Zn3Ir3Co2 in Pmmm, orthorhombic, superlattice with 1/1 periodicity / r2SCAN meta-GGA / electronic DOS in a window of about ±0.4 eV centered on the Fermi energy 0.763 states/eV per atom / spin polarization near the Fermi level -44.86 % / maximum local spin moment 2.171 μ_B
TiZnMg2 in P4/mmm / TASK / electronic DOS in a window of about ±0.4 eV centered on the Fermi energy 0.672 states/eV per atom
ordered InSe0.5S0.5 in P4/nmm, tetragonal, superlattice with 4/4 periodicity / r2SCAN meta-GGA (remark: doubtful: the k-mesh, or the interpolation on it, may be too coarse) / electronic DOS in a window of about ±0.4 eV centered on the Fermi energy 0.390 states/eV per atom
Sc3Bi2Te in P-3m1 / r2SCAN meta-GGA / electronic DOS in a window of about ±0.4 eV centered on the Fermi energy 0.467 states/eV per atom
Ta2WAl in P4/mmm, tetragonal / MS-B86bl / electronic DOS in a window of about ±0.4 eV centered on the Fermi energy 0.581 states/eV per atom
BaCoRhAs2 in I-4m2 / AM05 / electronic DOS in a window of about ±0.4 eV centered on the Fermi energy 0.787 states/eV per atom
Ba2PtCuSb2 in P-6m2 / DFT-LDA / electronic DOS in a window of about ±0.4 eV centered on the Fermi energy 0.445 states/eV per atom
Ir2Si in Pnma, orthorhombic / r2SCAN meta-GGA / electronic DOS in a window of about ±0.4 eV centered on the Fermi energy 0.457 states/eV per atom
Pd3Cu2 in R-3m / r²SCAN+D3(BJ)-ATM / electronic DOS in a window of about ±0.4 eV centered on the Fermi energy 0.866 states/eV per atom
TaVIr2 in P4/mmm, tetragonal, superlattice with 2/2 periodicity / DFT (PBEsol) / electronic DOS in a window of about ±0.4 eV centered on the Fermi energy 0.935 states/eV per atom
LaAg2AlPb in I4mm, 1 + 1 superlattice / SCAN / electronic DOS in a window of about ±0.4 eV centered on the Fermi energy 0.375 states/eV per atom
NiAuCuIn in P4_2/mmc, tetragonal / r2SCAN meta-GGA / electronic DOS in a window of about ±0.4 eV centered on the Fermi energy 0.393 states/eV per atom
Zr3SiC in Cmcm, orthorhombic / DFT (PBEsol) / electronic DOS in a window of about ±0.4 eV centered on the Fermi energy 0.653 states/eV per atom
ordered Zr0.5Hf0.25Ti0.25Si in P2_1, monoclinic, superlattice with 2/2 periodicity / LAK / electronic DOS in a window of about ±0.4 eV centered on the Fermi energy 0.298 states/eV per atom
B19 WIr / DFT-LDA / electronic DOS in a window of about ±0.4 eV centered on the Fermi energy 0.640 states/eV per atom
TaAgCu2 in I4/mmm, tetragonal / DFT (PBEsol) / electronic DOS in a window of about ±0.4 eV centered on the Fermi energy 0.385 states/eV per atom